When a substitutional thallium impurity at the mercury site (Tl(Hg)) in Cd2HgTe3 in P3m1 (1 in 4) is calculated with DFT (PBEsol), the lattice constant a is 4.630 Å, the lattice constant c is 11.32 Å, the mean distance from the doped site to its 4 nearest neighbours is 2.983 Å and the change in volume per atom is 1.950 %.
When Zr3CuAu3Pb2 in P-62m is calculated with optB88-vdW, the density of states within about 0.4 eV of the Fermi level is 0.588 states/eV per atom.